Simulation summary

- InGa2B2P5 (space group R3m, no. 160): DFT (LDA) (remark: doubtful: it includes the strain energy of another functional's geometry) formation energy -0.1 eV/atom
- Ca4Ir2Rh2AlGa (space group C2): r2SCAN-L (remark: doubtful: it includes the strain energy of another functional's geometry) formation energy -0.7 eV/atom
- BaSnBi2 (space group Cmcm, no. 63): DFT-PBEsol formation energy -0.5 eV/atom
- In3BN4 (space group P63mc): DFT-PBEsol formation energy -0.1 eV/atom
- Cs2GeSeTe (space group P2_1/m, no. 11): DFT-HSE06 (remark: doubtful: it includes the strain energy of another functional's geometry) formation energy -0.8 eV/atom
- Ni5Ag3 (space group Cmmm, no. 65): DFT (LDA) formation energy 0.3 eV/atom
- Ga2Al2SbP3 (space group Pm, no. 6): PBEsol+D3(BJ) (remark: doubtful: it includes the strain energy of another functional's geometry) formation energy -0.3 eV/atom
- TiRu4Ge3 (space group I4/mmm): DFT-PBEsol formation energy -0.5 eV/atom
- Ra2Sn (space group Fm-3m, no. 225): SCAN+rVV10 formation energy -0.6 eV/atom
- Ta3NbCo8Al4 (space group Pm-3m, no. 221): LAK (remark: doubtful: it includes the strain energy of another functional's geometry) formation energy -0.4 eV/atom
- Ba3Sr2Pd (space group Immm, no. 71): SevenNet-l3i5 (machine-learned potential) formation energy -0.2 eV/atom
- Ag2BiO4 (space group I4_1/a, no. 88): SevenNet-0 (machine-learned potential) formation energy -0.6 eV/atom